Computed values

Task: estimate the r2SCAN meta-GGA result for the Vac_O-Al_Hf complex in m-hafnium dioxide (at the O site with 3 Hf neighbors (average distance 2.08 Å), spin moment 1 μB in the 0 charge state and 0 μB in the -1 charge state, with the -1 charge state in a metastable structure) (remark: this method missed its lab check).
Answer: transition level above valence band (0/-1) 4.08 eV and transition level below conduction band (0/-1) 0.50 eV